DFT (r2SCAN) predicts that Ir solute in hexagonal VN [No. 187] (element-rich limits at μi = μi(pure element) or where a vacancy formation energy reaches zero, other compounds neglected) (remark: not checked against measurements; this route is in doubt) has an activation energy for interstitial diffusion at equilibrium under V-rich conditions, referenced to the most stable site of 9.15 eV and an activation energy for interstitial diffusion at equilibrium under N-rich conditions, referenced to the most stable site of 11.86 eV.